Simulation summary

Compound & Space group & System & Method & Remark & Work function [eV] \\
\hline
Sc3Pt2Ga3 & P-62m & (10-10) surface, 18.3 Å film & GGA-PBEsol & - & 3.75 \\
hexagonal Mn$_{3}$Ge(0001) surface & P6$_{3}$/mmc & 4.1 Å thick film & r²SCAN & doubtful & 4.45 \\
L21 InPd$_{2}$Sc(110) surface & - & 4.6 Å thick film & GGA-PBEsol & - & 3.87 \\
Au$_{3}$Rh$_{2}$Y$_{3}$ & - & thin film exposing the (10$\bar{1}$0) face, ~12 Å thick, indexed on the ordered crystal's axes, outermost Rh replaced by Pd & r²SCAN & - & 3.39 \\
Nb2TiSe6 & C2/m & sheet, 1 layer & r2SCAN+rVV10 & - & 5.16 \\
monoclinic Mo$_{3}$NbS$_{8}$ & Cm & two-dimensional (2D) nanosheet, 1 layer thick & r2SCAN+D3(BJ) & - & 6.05 \\
tetragonal AlLa$_{5}$Mg$_{4}$(110) surface & P4/mmm & 5.5 Å thick film & BEEF-vdW & - & 3.16 \\
tetragonal Ga$_{2}$Ni$_{2}$Sr(100) surface & I4/mmm & 12.4 Å thick film & HSE & - & 3.63 \\